First-principles data

Calculations on tetragonal SrMg₉Zn₂ (space group I4₁/amd) with r2SCAN yield a Zn NQCC (absolute value) of 7.19 MHz and a highest Zn NQR frequency of 1.97 MHz.

With r²SCAN+U, we obtain for orthorhombic Ba₄La₂Cu₆O₁₃ (space group Fmmm) a La NQCC (absolute value) of 54.1 MHz and a highest La NQR frequency of 11.5 MHz.

With r2SCAN, we obtain for hexagonal RuV₃S₆ (space group P6₃22) a S NQCC (absolute value) of 6.72 MHz and a highest S NQR frequency of 3.43 MHz.

Calculations on corundum-type In₂O₃ with r2SCAN yield an O NQCC (absolute value) of 2.66 MHz and a highest O NQR frequency of 0.758 MHz.

With r²SCAN+U, we obtain for orthorhombic Mg₁₄NiCrO₁₆ (space group Pmmm) a Cr NQCC (absolute value) of 33.1 MHz and a highest Cr NQR frequency of 17.2 MHz.

With r2SCAN, we obtain for RbNbO(SO4)2 (space group Pnma) a Nb NQCC (absolute value) of 40.7 MHz and a highest Nb NQR frequency of 6.56 MHz.

With r2SCAN, we obtain for hexagonal Zr₃Ti₃SiAs₂ (space group P6̄2m) a Ti NQCC (absolute value) of 3.52 MHz, a highest Ti NQR frequency of 0.723 MHz, an electric field gradient V_zz at Si of -2.05 ×10²¹ V/m², a Si-site field-gradient asymmetry parameter of 0.00, an electric field gradient V_zz at As of -0.62 ×10²¹ V/m² and an As-site field-gradient asymmetry parameter of 0.00.

With r2SCAN, we obtain for hexagonal LaPtZn (space group P6̄2m) a Zn NQCC (absolute value) of 10.1 MHz and a highest Zn NQR frequency of 3.02 MHz.